Calculated properties

PBEsol predicts that Ag$_5$Cu$_4$ (space group I4/mmm, No. 139) has a density of states within about 0.2 eV of the Fermi level of 0.271 states/eV per atom.

mBEEF gives ZrS (space group P4/nmm, No. 129) a density of states within about 0.2 eV of the Fermi level of 0.635 states/eV per atom.